Calculated properties

Q: What does GGA-PBEsol give for Cr3Co5 in Cmmm?
A: The energy of formation is 0.03 eV per atom.

Task: estimate the r2SCAN+SOC result for substitutional Au on the Pt site (site 2 of 2) in PtSi₃As₂ in P1, no. 1 (1 in every 6 substituted) (remark: doubtful: it includes the strain energy of another functional's geometry).
Answer: substitution energy 2.24 eV

Task: estimate the r²SCAN result for Y₂CuAl₃ in P6₃/mmc, no. 194.
Answer: lattice constant a 5.542 Å, lattice constant c 8.671 Å, density 4.641 g/cm³, mean distance to the nearest neighbour 2.847 Å and shortest distance between two atoms 2.695 Å

Task: estimate the HISS result for Pd₃Ni₃Ag₂Sn₄ in P2/m, no. 10.
Answer: density of states within about 0.4 eV of the Fermi level 0.233 states/eV per atom

Task: estimate the r²SCAN result for W₇Mo₅ (100) in C2/m, no. 12 (film thickness 20.0 Å).
Answer: work function 4.66 eV

Q: What does r²SCAN give for the (110) surface of PtPd8As2 in C2/m (3.8 Å film)?
A: The surface energy is 1.32 J/m².

Q: What does r2SCAN+SOC give for substitutional Cu on the Zn site in Ba₃Au₂Zn₂P₄ in P-3m1, no. 164 (1 in every 8 substituted) (remark: doubtful: it includes the strain energy of another functional's geometry)?
A: The substitution energy is 0.50 eV.

Task: estimate the r²SCAN result for a neutral vacant Nb site (site 2 of 6) in Nb₁₄WRh in Cmmm, no. 65 (supercell of 32 atoms).
Answer: density of states within about 0.4 eV of the Fermi level 1.024 states/eV per atom

Q: What does r2SCAN+rVV10 give for Pb₂OF₂ (100) in P4₂/nmc, no. 137 (film thickness 12.3 Å)?
A: The surface energy is 0.50 J/m².

Task: estimate the r²SCAN result for Ta₂RuCoSi₂ in R-3m, no. 166.
Answer: volume 16.2 Å³ per atom

Q: What does GGA-PBEsol give for substitutional Au on the Si site in Heusler MnCo₂Si in Fm-3m, no. 225 (12.5% Au-doped)?
A: The lattice constant a is 5.585 Å, the mean distance from the doped site to its 8 nearest neighbours is 2.549 Å and the change in volume per atom is 1.382 %.

Task: estimate the PBEsol+SOC result for As substituting for Se (next to 1 Mg and 3 Zn) in Mg3Cd2ZnSe6 in P3m1 (1 in 24).
Answer: net spin moment of the cell 0.992 μB, largest spin moment on one atom 0.245 μB and largest orbital moment on one atom, in size 0.018 μB